Calculated properties

Task: estimate the r2SCAN result for ordered Ga$_{0.375}$Al$_{0.625}$ (space group No. 65).
Answer: formation enthalpy 0.08 eV atom⁻¹

Q: What does PBEsol give for TiCdLi$_{2}$O$_{4}$ (space group No. 82)?
A: The formation enthalpy is -2.23 eV atom⁻¹.

Q: What does r2SCAN give for CrNb$_{5}$ (space group No. 65)?
A: The formation enthalpy is 0.10 eV atom⁻¹.

Q: What does BLYP give for TlAgGeCl$_{6}$ (space group No. 149)?
A: The formation enthalpy is -0.84 eV atom⁻¹.

Task: estimate the MACE-MPA-0 (machine-learned potential) result for ordered SnZnS$_{0.5}$Se$_{1.5}$ (space group No. 160).
Answer: formation enthalpy -0.49 eV atom⁻¹

Q: What does RPA@r2SCAN give for Rh$_{3}$Ru (space group No. 123)?
A: The formation enthalpy is 0.02 eV atom⁻¹.

Task: estimate the LDA result for Heusler SnPd$_{2}$Hf (space group No. 225).
Answer: formation enthalpy -0.75 eV atom⁻¹

Task: estimate the PET-OMAD-S (machine-learned potential) result for YAgSe2 (space group C2/m).
Answer: formation enthalpy -1.21 eV atom⁻¹

Task: estimate the r2SCAN result for InGa$_{4}$P$_{2}$Bi$_{3}$ (space group No. 160).
Answer: formation enthalpy -0.12 eV atom⁻¹

Task: estimate the MACE-MPA-0 (machine-learned potential) result for HfNi5 (space group Cmmm).
Answer: formation enthalpy -0.31 eV atom⁻¹

Task: estimate the mBEEF result for CdNiYSi$_{2}$ (space group No. 119).
Answer: formation enthalpy -0.42 eV atom⁻¹

Task: estimate the HSE06 result for In$_{2}$AlSe$_{2}$P$_{2}$ (space group No. 12).
Answer: formation enthalpy -0.23 eV atom⁻¹

Q: What does LDA give for Sc$_{2}$O (space group No. 186)?
A: The formation enthalpy is -2.26 eV atom⁻¹.

Task: estimate the PBEsol result for SnPd$_{2}$Cu (space group No. 225).
Answer: formation enthalpy -0.42 eV atom⁻¹

When Cu3N (Pm-3m) is measured, the formation enthalpy is 74.4 kJ/mol (D0_9, 298.15 K).
Task: estimate the RPA@r2SCAN result for Cu3N (space group Pm-3m).
Answer: formation enthalpy 0.25 eV atom⁻¹

Q: What does WC give for Hf2NbSb (space group P4/mmm) (remark: doubtful: it includes the strain energy of another functional's geometry)?
A: The formation enthalpy is -0.34 eV atom⁻¹.

Task: estimate the PBEsol result for Ga$_{4}$Ti$_{2}$Ca (space group No. 139).
Answer: formation enthalpy -0.49 eV atom⁻¹

Task: estimate the r2SCAN result for Mg2HgZnSeTe3 (space group Cm).
Answer: formation enthalpy -0.75 eV atom⁻¹

Task: estimate the r2SCAN result for AlRh$_{2}$Mo (space group No. 139) (remark: doubtful).
Answer: formation enthalpy -0.47 eV atom⁻¹

Q: What does r2SCAN give for CdRuCaH$_{6}$ (space group No. 8)?
A: The formation enthalpy is -0.38 eV atom⁻¹.

Task: estimate the PBEsol result for ordered MnAs$_{1.5}$P$_{2.5}$ (space group No. 1).
Answer: formation enthalpy -0.29 eV atom⁻¹

Q: What does PBEsol give for ordered Ca$_{0.5}$Sr$_{0.5}$S$_{0.5}$Te$_{0.5}$ (space group No. 160)?
A: The formation enthalpy is -1.91 eV atom⁻¹.

Task: estimate the PBEsol result for PbAuAs (space group No. 160).
Answer: formation enthalpy 0.30 eV atom⁻¹

Task: estimate the r2SCAN+rVV10 result for ordered Sn$_{2.5}$Si$_{0.5}$C (space group No. 160).
Answer: formation enthalpy 0.60 eV atom⁻¹